First-principles data

Q: What does ωB97M-V//ωB97X-D3(BJ) give for the gas-phase ion-pair formation e⁻ + GeHMe2Cl → GeHMe2⁺ + Cl⁻ + e⁻ (remark: not checked against measurements)?
A: The 0 K thermochemical threshold energy is 7.49 eV.

Q: What does spin-polarized r2SCAN+rVV10 on geometries relaxed without spin give for (001)-oriented polar orthorhombic Hf0.5Zr0.5O2 (space group Pca2_1) between short-circuited titanium-terminated TiN(111) electrodes (8 cation planes thick, ordered alloy, rock-salt TiN strained to fit the film, abrupt single-domain model, polarization counted from cubic fluorite, with 1 O removed for each outermost cation at its top interface) (remark: not checked against measurements; an energy is sensitive to spin)?
A: The ΔE (Pup state minus P_down state) is 0.00 J/m^2.